formula  system  theory  remark  result
the reaction cod* + O* → cyclo[CH2CH2CHCHCH2CHCHCH]* + OH* on Ir(100)  cod: 1,5-cyclooctadiene  harmonic transition-state theory on optB88-vdW//rev-vdW-DF2  the same calculation in rev-vdW-DF2 missed its lab check on barriers  log10 of the site-normalized forward rate constant in s⁻¹ at unit coverages, 200 °C 3.1; log10 of the site-normalized forward rate constant in s⁻¹ at unit coverages, 300 °C 4.7; log10 of the site-normalized forward rate constant in s⁻¹ at unit coverages, 400 °C 5.9; log10 of the reverse reaction rate per site in s⁻¹ at unit coverages and 300 °C -0.6
reaction Ru(tmm)(CO)3* → Ru(CO)3* + tmm* on Ru(10-15) precovered with 2.4 tmm per nm²  1.69 nm² cell, tmm: trimethylenemethane  harmonic transition-state theory on rev-vdW-DF2  this method missed its lab check on clean surfaces' barriers; a ligand is bound by another atom than usual; the barrier may be far too high, as the path may not begin at the reactant's lowest pose; may be too fast, as any rise to the separated fragments isn't counted  log10(kf/s⁻¹) at 200 °C 8.6; log10(kf/s⁻¹) at 300 °C 9.6; log10(kf/s⁻¹) at 400 °C 10.4
dissociation step *Rh(CH2CHCH2)(CO)2 → *Rh(CO)2 + *CH2CHCH2 on O/Rh(211) with 7.5 O atoms per nm² already on the surface  supercell area of 1.07 nm²  harmonic transition-state theory on RPBE//rev-vdW-DF2  the layer rearranges into a higher form than its reference, and a lower one may exist; may be too fast, as any rise to the separated fragments isn't counted  log10(kf/s⁻¹) at 200 °C 13.0; log10(kf/s⁻¹) at 300 °C 13.1; log10(kf/s⁻¹) at 400 °C 13.1; common logarithm of the reaction probability per surface collision from the gas phase at 300 °C, layer blocking not included -5.3